We ran GW (G0W0@r²SCAN) on triclinic Sn7Ge15IrO44(PO4) (space group P1) (start: r²SCAN) and found that its calculated E_gap is 2.8 eV.